DFT results

Y2MnNi3 (P-3m1, #164) by r2SCAN => volume per atom 16.1 Å3/atom
Ba3Sb2P4 (P2_1/c, #14) by r2SCAN => volume per atom 31.2 Å3/atom
Pt2Sn (I4/mmm) by r2SCAN+rVV10 => volume per atom 19.1 Å3/atom
Cu6InP3 (P3m1) by r2SCAN+rVV10 => volume per atom 15.2 Å3/atom